First-principles data

* tetragonal ScNbSi4 in I4/mmm, neutral vacant Nb site, supercell of 24 atoms: PBE DOS near EF (about ±0.4 eV) 0.476 states/eV per atom
* trigonal Ti3S5Se in P3m1, As-on-S substitution (site 2 of 5), 1 out of 20: GFN1-xTB (tight binding) (remark: doubtful: it relaxed to a cell whose proportions differ from the given one's by over 8%) DOS near EF (about ±0.4 eV) 0.789 states/eV per atom